{"compound": "orthorhombic C14H9CuN6S", "space_group": "Ama2, #40", "method": "DFT-HSE06", "calculated band gap [eV]": 1.40}